DFT results

## Zr2Zn3 in P4/mbm, neutral zinc vacancy (V_Zn) (4-fold site), in the zirconium-rich limit, using a cell of 30 atoms
r2SCAN results
ΔE_f: 1.89 eV

## Hf2ZrTiN2 in Amm2, neutral Hf vacancy, 24-atom cell, from the pure elements
r2SCAN results
ΔE_f: 3.84 eV

## TaRu3IrCo3 in P-4m2, neutral tantalum antisite on the cobalt site (Ta_Co) (next to 2 Co, 2 Ir, 6 Ru and 2 Ta), 32-atom supercell, elemental reference states
PET-OMat-S (machine-learned potential) results
ΔE_f: -0.39 eV

## rhombohedral KNbO3 in R3m, neutral O interstitial, 35-atom cell, from the pure elements
revTPSS results
remark: doubtful: it includes the strain energy of another functional's geometry
ΔE_f: 1.58 eV

## Pt5NiAl9 in P3m1, neutral aluminum vacancy (V_Al) (site 1 of 9), 45-atom supercell, elemental reference states
PBEsol results
ΔE_f: 2.41 eV

## RuRh2Ga3 in P-3m1, neutral rhodium vacancy (V_Rh) (site 3 of 3), 36-atom supercell, elemental reference states
SOGGA11 results
remark: doubtful: it includes the strain energy of another functional's geometry
ΔE_f: 1.18 eV

## Mo4S3Se2Te3 in Pm, neutral sulfur antisite on the tellurium site (S_Te) (site 3 of 3), 24-atom supercell, elemental reference states
LDA results
remark: doubtful: it includes the strain energy of another functional's geometry
ΔE_f: -0.94 eV

## Ba3Se2Po in P-3m1, neutral selenium antisite on the polonium site (Se_Po), 24-atom supercell, elemental reference states
PET-MAD-S 1.6 (machine-learned potential) results
ΔE_f: -1.02 eV

## NiAu2In in P4/mmm, neutral indium antisite on the nickel site (In_Ni), 32-atom supercell, elemental reference states
r2SCAN results
ΔE_f: 0.46 eV

## ordered PbS0.625Se0.375 in Pm, neutral lead vacancy (V_Pb) (site 1 of 8), 32-atom supercell, elemental reference states
PBEsol results
ΔE_f: 2.28 eV

## Rb2CdSnTe4 in I-42m, neutral interstitial fluorine atom (F_i), 32-atom supercell, elemental reference states
LDA results
remark: doubtful: it includes the strain energy of another functional's geometry
ΔE_f: -2.30 eV

## Rb3K2AgSb2 in R-3m, neutral antimony vacancy (V_Sb), 32-atom supercell, elemental reference states
r2SCAN results
ΔE_f: 3.27 eV

## ordered GaP0.875As0.125 in R3, neutral gallium vacancy (V_Ga) (site 4 of 4), 32-atom supercell, elemental reference states
r2SCAN+SOC results
remark: doubtful: it includes the strain energy of another functional's geometry
ΔE_f: 3.11 eV

## Hf4GePN2 in P-6m2, neutral O interstitial, 32-atom cell, from the pure elements
WC results
remark: doubtful: it includes the strain energy of another functional's geometry
ΔE_f: -2.37 eV

## Ga2Al2P3Sb in P3m1, neutral Al-on-Sb antisite, 32-atom cell, from the pure elements
r2SCAN results
remark: doubtful
ΔE_f: 0.95 eV

## Li2CaZrAs4 in P4mm, neutral arsenic antisite on the lithium site (As_Li), 32-atom supercell, elemental reference states
optB88-vdW results
remark: doubtful: it includes the strain energy of another functional's geometry
ΔE_f: 1.74 eV